Cu2Ga4As2SeS3 in C2
functional: r2SCAN
density: 4.936 g/cm³
mean distance to the nearest neighbour: 2.341 Å
lattice constant a: 5.474 Å
lattice constant b: 16.41 Å
lattice constant c: 5.475 Å
β of the conventional cell: 90.19 °

TaW2Nb in Pm
functional: optB86b-vdW
volume: 16.7 Å³/atom

magnesium hexafluorogermanate (MgGeF6) in Fm-3m
functional: PBEsol
mean electron mass: 0.59 m_e

ordered AlSe0.75S0.25 in Cm
functional: r2SCAN+D3(BJ)
energy of formation: -0.87 eV/atom